Calculated properties

diamond cubic Si (Fd-3m), Sb on Si's site next to Se on Si's site, in its lowest form at each charge
functional: DFT-HSE06
lowest principal value of the elastic dipole (positive if it expands the crystal) (charge 0): 6.4 eV
middle principal value of the elastic dipole (positive if it expands the crystal) (charge 0): 6.4 eV
highest principal value of the elastic dipole (positive if it expands the crystal) (charge 0): 13.9 eV

monoclinic HfO<sub>2</sub>, pair made of a titanium dopant on a hafnium site and lithium in an interstitial position, most stable configuration of each charge state
functional: DFT-HSE06
remark: the supercell may bias an open shell's anisotropy; not checked against measurements
lowest principal value of the elastic dipole (positive if it expands the crystal) (charge 0): -4.3 eV
middle principal value of the elastic dipole (positive if it expands the crystal) (charge 0): -2.1 eV
highest principal value of the elastic dipole (positive if it expands the crystal) (charge 0): 3.3 eV